First-principles data

formula, space group, case, theory, occupied surface-state energy referenced to the valence band top [eV], directionally averaged tensile surface stress [N/m]
tetragonal Ag2MnGeS4, I-4, "(110) surface plane, half a plane of AgMn termination above S", r2SCAN meta-GGA, 0.12, 0.4